Within DFT-PBEsol, a neutral tantalum-site vacancy (13-fold site) in a sheet of Ta2Se (54-atom cell, Se-rich) is found to have a defect formation enthalpy ΔH_f of 0.05 eV.
P substituting for N (site 2 of 5) in Zr3Ti5N8 (F222) (1 in 16) was studied in DFT-PBEsol, where its ΔE_sub equals 3.68 eV.